DFT results

When a surface Ni atom (bonded to 4 Si, and to Cl of the adsorbate; 0.1 Å above the adsorbate-free surface's top heavy atom; one of 2 alike) beside reacted MoCl5 (split into Cl4Mo (on Ni and Si) and Cl (on Si)) on clean (010)-oriented NiSi surface (Pnma convention, b shorter than a and c) (surface concentration Γ = 0.89 nm⁻²) is calculated with r2SCAN+rVV10 (remark: the thin slab distorts; the surface is metastable, as it has a lower form; other products may be lower), the smallest bond length d(Ni–Si) is 2.20 Å, the largest bonded Ni–Si distance is 2.36 Å and the length of the Ni-Cl bond to the adsorbed species is 2.60 Å.